RbYO₂ (P6₃/mmc, no. 194); r2SCAN; net spin moment: 0.00 μB per atom
ScVIr₅P₂ (P4/mmm, no. 123); PBEsol (remark: the magnetic order is undecided); net spin moment: 0.03 μB per atom
MgSbAsO6 (P312); HSE06; net spin moment: 0.00 μB per atom
Na₂GaAlSi₂O₈ (P2₁, no. 4); r2SCAN; net spin moment: 0.00 μB per atom
NaAsS₂ (P2₁/c, no. 14); r²SCAN+rVV10; net spin moment: 0.00 μB per atom
NaPb3S4 (Pm-3m); r2SCAN; net spin moment: 0.00 μB per atom
Mg₂RhSn (F4̄3m, no. 216); PBEsol; net spin moment: 0.00 μB per atom
SrHf₂N₃ (P3̄m1, no. 164); PBEsol; net spin moment: 0.00 μB per atom
Mg3V2B2O4 (R-3m); r2SCAN; net spin moment: 0.00 μB per atom
TaMoSb (P4/nmm); r2SCAN; net spin moment: 0.00 μB per atom
Cr₂UO₆ (P3̄1m, no. 162); r2SCAN; net spin moment: 0.00 μB per atom
K₂TiS₃ (Cmcm, no. 63); HSE06; net spin moment: 0.00 μB per atom